With r2SCAN+rVV10, we obtain for a surface Ti atom (bonded to 5 N, and to C of the adsorbate; 0.1 Å above the adsorbate-free surface's top heavy atom) beside intact adsorbed HCHO on clean TiN(100) surface (surface concentration Γ = 0.86 nm⁻²) a minimum bond distance r_min(Ti–N) of 2.12 Å, a Ti-N bond length (max) of 2.19 Å and a Ti(surface)-C(adsorbate) bond distance of 2.24 Å.